First-principles data

monoclinic C7 Hf5 Zr2 (C2/m), (100) biaxial strain, ε = -1%; PBEsol; lattice parameter a: 10.91 Å; b: 3.237 Å; lattice parameter c: 9.711 Å; density: 11.29 g/cm³; average nearest-neighbor distance ⟨d<sub>NN</sub>⟩: 2.288 Å; shortest bond length from Zr to its first coordination sphere: 2.303 Å
10H-zinc sulfide (P6<sub>3</sub>mc); r2SCAN; lattice parameter a: 3.809 Å; lattice parameter c: 31.12 Å; density: 4.138 g/cm³; average nearest-neighbor distance ⟨d<sub>NN</sub>⟩: 2.333 Å; shortest bond length from S to its first coordination sphere: 2.332 Å; d<sub>max</sub> from S to its first coordination shell: 2.338 Å; vs experimental value: a = 3.824, c = 31.2 Å (wurtzite 10H); ZnS (wurtzite, P63mc): density 4.1 g/cm³ (300 K)